Computed values

| Compound | Symmetry | Case | Method | Formation energy [eV per atom] |
|---|---|---|---|---|
| TiCu₂Se₃ | C2/m | - | r2SCAN meta-GGA | -0.8 |
| BiHf₁₅ | P6̄m2 | no spin | r2SCAN meta-GGA | 0.0 |
| Tm₄S₃ | R3̄m | - | r2SCAN meta-GGA | -1.9 |
| PtLa₄Te₃ | Cmmm | - | r2SCAN meta-GGA | -1.7 |
| CaNdTe2 | P4/mmm | - | r2SCAN+rVV10 | -1.8 |
| WLuN₂ | P6₃/mmc | - | r2SCAN meta-GGA | -0.9 |
| Ni4Ga3Ge | R3 | - | DFT (PBEsol) | -0.4 |
| SnRh₂Ge | P2₁ | - | r2SCAN meta-GGA | -0.5 |